DFT results

RbInS2 (space group I-4m2) / RPA@r²SCAN / formation energy: -1.20 eV/atom
YGaGe2 (space group P4/mmm) / r2SCAN / formation energy: -0.44 eV/atom
La3YAl8 (space group P3m1) / r2SCAN / formation energy: -0.53 eV/atom
BaZn3Si (space group R3m) / PET-MAD-S 1.6 (machine-learned potential) / formation energy: -0.09 eV/atom
PbSiO4 (space group P2/c) / r2SCAN / formation energy: -1.89 eV/atom
Sn2Pb2SSe3 (space group R3m) / r2SCAN / formation energy: -0.54 eV/atom
Li2LaLuTe4 (space group P2/m) / r2SCAN / formation energy: -1.52 eV/atom
V2NbMoC3 (space group R3m) / SevenNet-l3i5 (machine-learned potential) / formation energy: -0.27 eV/atom